Calculated properties

With HSE06 with spin–orbit coupling, we obtain for hole-type charge carriers in hexagonal SiP2O7 (P63/m) a highest power factor normalised by the relaxation time at room temperature of 25 ×10¹⁰ W/(m K² s), a highest power factor normalised by the relaxation time at 600 K of 39 ×10¹⁰ W/(m K² s) and a highest power factor normalised by the relaxation time at 900 K of 41 ×10¹⁰ W/(m K² s). With r2SCAN with spin–orbit coupling, we obtain for electron transport in orthorhombic Mg3V2O8 (Cmce) (remark: The electrons are so heavy that they may hop rather than move in bands, which the calculation assumes) a highest power factor normalised by the relaxation time at room temperature of 11 ×10¹⁰ W/(m K² s), a highest power factor normalised by the relaxation time at 600 K of 12 ×10¹⁰ W/(m K² s) and a highest power factor normalised by the relaxation time at 900 K of 11 ×10¹⁰ W/(m K² s). With r2SCAN with spin–orbit coupling, we obtain for holes in AlVMoO7 (Pnma) a highest power factor normalised by the relaxation time at 600 K of 12 ×10¹⁰ W/(m K² s) and a highest power factor normalised by the relaxation time at 900 K of 15 ×10¹⁰ W/(m K² s). Calculations on hole-type charge carriers in barite-type RbClO4 with r2SCAN with spin–orbit coupling (remark: The holes are so heavy that they may hop rather than move in bands, which the calculation assumes) yield a highest power factor normalised by the relaxation time at room temperature of 6.7 ×10¹⁰ W/(m K² s), a highest power factor normalised by the relaxation time at 600 K of 6.5 ×10¹⁰ W/(m K² s) and a highest power factor normalised by the relaxation time at 900 K of 5.6 ×10¹⁰ W/(m K² s). With HSE06 with spin–orbit coupling, we obtain for holes in CaSn2O5 (Cmcm) a highest power factor normalised by the relaxation time at 600 K of 25 ×10¹⁰ W/(m K² s) and a highest power factor normalised by the relaxation time at 900 K of 28 ×10¹⁰ W/(m K² s). Calculations on electron transport in rhombohedral Li2BaCd2Ge2 (R-3m) with r2SCAN with spin–orbit coupling (remark: The undoped crystal's own electrons and holes change the coefficient by 10 μV/K or more up to 10²¹ per cm³ at 300 K, up to 10²¹ at 600 K and up to 10²¹ at 900 K, and the second set's often at heavier doping and lower temperature too. Those values hang on the overlap, and on giving electrons and holes the same relaxation time. r2SCAN can close a real gap. HSE06 gives these bands no gap) yield a highest power factor normalised by the relaxation time at room temperature of 1.2 ×10¹⁰ W/(m K² s). With HSE06 with spin–orbit coupling, we obtain for hole-type charge carriers in tetragonal CuIn2AsS2 (I-4m2) a highest power factor normalised by the relaxation time at room temperature of 15 ×10¹⁰ W/(m K² s), a highest power factor normalised by the relaxation time at 600 K of 39 ×10¹⁰ W/(m K² s) and a highest power factor normalised by the relaxation time at 900 K of 57 ×10¹⁰ W/(m K² s). Calculations on hole-type charge carriers in trigonal TlScMo2O8 (P-3m1) with HSE06 with spin–orbit coupling yield a highest power factor normalised by the relaxation time at room temperature of 15 ×10¹⁰ W/(m K² s), a highest power factor normalised by the relaxation time at 600 K of 22 ×10¹⁰ W/(m K² s) and a highest power factor normalised by the relaxation time at 900 K of 24 ×10¹⁰ W/(m K² s). With HSE06 with spin–orbit coupling, we obtain for hole-type charge carriers in triclinic P2S7 (P-1) a highest power factor normalised by the relaxation time at 900 K of 18 ×10¹⁰ W/(m K² s). With HSE06 with spin–orbit coupling, we obtain for hole-type charge carriers in trigonal CuGaTe2 (P3m1) a highest power factor normalised by the relaxation time at room temperature of 4.0 ×10¹⁰ W/(m K² s), a highest power factor normalised by the relaxation time at 600 K of 7.5 ×10¹⁰ W/(m K² s) and a highest power factor normalised by the relaxation time at 900 K of 17 ×10¹⁰ W/(m K² s). With r2SCAN with spin–orbit coupling, we obtain for holes in X2-Y2SiO5 (C2/c) a highest power factor normalised by the relaxation time at 600 K of 14 ×10¹⁰ W/(m K² s) and a highest power factor normalised by the relaxation time at 900 K of 15 ×10¹⁰ W/(m K² s). Calculations on electron transport in triclinic ordered GeSe0.75S0.25 (P-1) with HSE06 with spin–orbit coupling yield a highest power factor normalised by the relaxation time at 900 K of 97 ×10¹⁰ W/(m K² s). With r2SCAN with spin–orbit coupling, we obtain for hole-type charge carriers in trigonal BaBiNbO6 (P-31c) (remark: The holes are so heavy that they may hop rather than move in bands, which the calculation assumes) a highest power factor normalised by the relaxation time at 900 K of 16 ×10¹⁰ W/(m K² s). With r2SCAN with spin–orbit coupling, we obtain for electron transport in orthorhombic Y2ZnS4 (Pnma) a highest power factor normalised by the relaxation time at 900 K of 37 ×10¹⁰ W/(m K² s). With HSE06 with spin–orbit coupling, we obtain for holes in Bi4GeSe7 (P-3m1) a highest power factor normalised by the relaxation time at room temperature of 17 ×10¹⁰ W/(m K² s), a highest power factor normalised by the relaxation time at 600 K of 31 ×10¹⁰ W/(m K² s) and a highest power factor normalised by the relaxation time at 900 K of 39 ×10¹⁰ W/(m K² s). Calculations on electron transport in orthorhombic ordered Sn0.5Ge0.5Te (Pnma) with r2SCAN with spin–orbit coupling (remark: The undoped crystal's own electrons and holes change the coefficient by 10 μV/K or more up to 10¹⁸ per cm³ at 300 K, up to 10¹⁹ at 600 K and up to 10²⁰ at 900 K, and the second set's often at heavier doping and lower temperature too. Those values hang on the gap, and on giving electrons and holes the same relaxation time. r2SCAN usually makes a gap too narrow. HSE06 gives these bands a gap of 0.47 eV) yield a maximum power factor per unit relaxation time (PF/τ) for Seebeck magnitudes ≥ 100 μV/K at room temperature of 7.3 ×10¹⁰ W/(m K² s) and a maximum power factor per unit relaxation time (PF/τ) for Seebeck magnitudes ≥ 100 μV/K at 900 K of 48 ×10¹⁰ W/(m K² s). Calculations on hole-type charge carriers in rhombohedral ordered In0.5Ga0.5F3 (R-3) with HSE06 with spin–orbit coupling (remark: The holes are so heavy that they may hop rather than move in bands, which the calculation assumes) yield a highest power factor normalised by the relaxation time at room temperature of 18 ×10¹⁰ W/(m K² s), a highest power factor normalised by the relaxation time at 600 K of 18 ×10¹⁰ W/(m K² s) and a highest power factor normalised by the relaxation time at 900 K of 15 ×10¹⁰ W/(m K² s). With HSE06, we obtain for hole-type charge carriers in monoclinic Bi2Te2O5(TeO3)2 (remark: The holes are so heavy that they may hop rather than move in bands, which the calculation assumes) a highest power factor normalised by the relaxation time at room temperature of 5.1 ×10¹⁰ W/(m K² s), a highest power factor normalised by the relaxation time at 600 K of 7.2 ×10¹⁰ W/(m K² s) and a highest power factor normalised by the relaxation time at 900 K of 8.9 ×10¹⁰ W/(m K² s). With r2SCAN with spin–orbit coupling, we obtain for electron transport in trigonal MgSb4Te7 (P-3m1) (remark: The undoped crystal's own electrons and holes change the coefficient by 10 μV/K or more up to 10¹⁸ per cm³ at 300 K, up to 10¹⁹ at 600 K and up to 10¹⁹ at 900 K, and the second set's often at heavier doping and lower temperature too. Those values hang on the gap, and on giving electrons and holes the same relaxation time. r2SCAN can close a real gap. HSE06 gives these bands a gap of 0.12 eV) a highest power factor normalised by the relaxation time at room temperature of 5.8 ×10¹⁰ W/(m K² s) and a highest power factor normalised by the relaxation time at 600 K of 19 ×10¹⁰ W/(m K² s). With r2SCAN with spin–orbit coupling, we obtain for electron transport in monoclinic Ba2TiSe4 (P21/m) a highest power factor normalised by the relaxation time at 900 K of 15 ×10¹⁰ W/(m K² s). Calculations on hole-type charge carriers in tetragonal K5La4Si4O16F (I-4) with r2SCAN with spin–orbit coupling (remark: The holes are so heavy that they may hop rather than move in bands, which the calculation assumes) yield a highest power factor normalised by the relaxation time at room temperature of 7.2 ×10¹⁰ W/(m K² s), a highest power factor normalised by the relaxation time at 600 K of 9.2 ×10¹⁰ W/(m K² s) and a highest power factor normalised by the relaxation time at 900 K of 11 ×10¹⁰ W/(m K² s). With HSE06, we obtain for electron transport in hexagonal SrGa12O19 (P63/mmc) a highest power factor normalised by the relaxation time at 600 K of 6.2 ×10¹⁰ W/(m K² s) and a highest power factor normalised by the relaxation time at 900 K of 11 ×10¹⁰ W/(m K² s). With HSE06 with spin–orbit coupling, we obtain for hole-type charge carriers in tetragonal CaLa2S2F4 (I4/mmm) a highest power factor normalised by the relaxation time at room temperature of 7.8 ×10¹⁰ W/(m K² s). Calculations on electron transport in orthorhombic Ba5In4Te4S7 (Imm2) with HSE06 with spin–orbit coupling yield a highest power factor normalised by the relaxation time at room temperature of 3.2 ×10¹⁰ W/(m K² s), a highest power factor normalised by the relaxation time at 600 K of 11 ×10¹⁰ W/(m K² s) and a highest power factor normalised by the relaxation time at 900 K of 22 ×10¹⁰ W/(m K² s).